DFT results

monolayer α-In2Se3 (octahedral In down) on Ta(110) by r²SCAN+rVV10 (remark: the sheet didn't stay whole) => energy per unit area to separate the interface into unrelaxed slabs 6.168 J m⁻², monolayer–substrate separation 1.934 angstrom, work function Φ of the contact 4.976 eV, vacuum level shift on adding the 2D layer -0.223 eV
monolayer WSi2N4 on a Ti2CCl2 electrode by r²SCAN+rVV10 => energy per unit area to separate the interface into unrelaxed slabs 0.286 J m⁻², monolayer–substrate separation 3.291 angstrom, work function Φ of the contact 4.868 eV, vacuum level shift on adding the 2D layer -0.017 eV
monolayer InSe on Au(100) by r²SCAN+rVV10 => energy per unit area to separate the interface into unrelaxed slabs 0.580 J m⁻², monolayer–substrate separation 2.698 angstrom, work function Φ of the contact 5.149 eV, vacuum level shift on adding the 2D layer -0.665 eV
monolayer lead iodide on a PdBi2 electrode by r²SCAN+rVV10 => energy per unit area to separate the interface into unrelaxed slabs 0.229 J m⁻², monolayer–substrate separation 3.707 angstrom, work function Φ of the contact 3.815 eV, vacuum level shift on adding the 2D layer 0.016 eV
monolayer tin diselenide on a graphite electrode by r²SCAN+rVV10 => energy per unit area to separate the interface into unrelaxed slabs 0.285 J m⁻², monolayer–substrate separation 3.477 angstrom, work function Φ of the contact 4.475 eV, vacuum level shift on adding the 2D layer 0.782 eV
monolayer h-BN on Pt(100) by r²SCAN+rVV10 => energy per unit area to separate the interface into unrelaxed slabs 0.508 J m⁻², monolayer–substrate separation 3.17 angstrom, work function Φ of the contact 5.817 eV, vacuum level shift on adding the 2D layer -0.916 eV
monolayer antimonene on Ta(110) by r²SCAN+rVV10 => energy per unit area to separate the interface into unrelaxed slabs 1.715 J m⁻², monolayer–substrate separation 2.528 angstrom, work function Φ of the contact 4.942 eV, vacuum level shift on adding the 2D layer -0.620 eV
monolayer InSe on Nb2CS2 by r²SCAN+rVV10 => energy per unit area to separate the interface into unrelaxed slabs 0.257 J m⁻², monolayer–substrate separation 3.312 angstrom, work function Φ of the contact 5.879 eV, vacuum level shift on adding the 2D layer -0.243 eV
monolayer GeSe on Cu(111) by r²SCAN+rVV10 => energy per unit area to separate the interface into unrelaxed slabs 1.188 J m⁻², monolayer–substrate separation 2.435 angstrom, work function Φ of the contact 5.001 eV, vacuum level shift on adding the 2D layer -0.494 eV
monolayer PdSe2 on Ti(10-10) by r²SCAN+rVV10 (remark: the sheet didn't stay whole) => energy per unit area to separate the interface into unrelaxed slabs 6.227 J m⁻², monolayer–substrate separation 1.168 angstrom, work function Φ of the contact 4.060 eV, vacuum level shift on adding the 2D layer 1.174 eV
monolayer MoSi2N4 on a platinum(111) electrode by r²SCAN+rVV10 => energy per unit area to separate the interface into unrelaxed slabs 0.552 J m⁻², monolayer–substrate separation 3.109 angstrom, work function Φ of the contact 5.819 eV, vacuum level shift on adding the 2D layer -0.921 eV
monolayer SnS on Al(111) by r²SCAN+rVV10 => energy per unit area to separate the interface into unrelaxed slabs 0.542 J m⁻², monolayer–substrate separation 3.026 angstrom, work function Φ of the contact 4.131 eV, vacuum level shift on adding the 2D layer -0.142 eV